silver-containing Σ = 3 (112)[11̄0] symmetrical tilt boundary in face-centred cubic Cu, substituting for Cu, 1.6 solute atoms per nm²; r2SCAN; nearest-neighbour Ag–Cu spacing (minimum) 2.54 angstrom; Ag solute Bader net charge -0.10 e; normal expansion relative to the clean grain boundary 0.12 angstrom
amorphous SiO₂ bearing 4.1 fluorine atoms per square nanometer, RuO4 adsorbed, 1.45 nm² cell; r2SCAN+rVV10 (remark: not checked against measurements; one patch of a glass that a learned potential made; the slab has a lower form); adsorption energy for molecular (undissociated) adsorption, negative if favorable -0.51 eV
splitting of SiH₃SiH* into SiH₃* + SiH* on the mixed nickel/silicon-terminated NiSi(111) surface; optB88-vdW//rev-vdW-DF2 (remark: not checked against measurements); reaction energy with each species adsorbed separately -0.92 eV
low-density amorphous structure of InGaZnO₄ at 5.53 grams per cubic centimetre, In atom (bonded to 5 O; to 6 O without the defect; 2.50 Å from the defect) at an O vacancy (charge 0; the missing O was bonded to 2 In, 1 Ga and 1 Zn; nearest metals Ga at 1.4 Å, Zn at 1.6 Å, In at 2.5 Å, In at 2.9 Å and Ga at 3.1 Å); HSE06 on r2SCAN geometries (remark: such values missed their lab check, which had only other elements; a learned potential made the glass); indium-115 quadrupolar coupling C_Q 163 MHz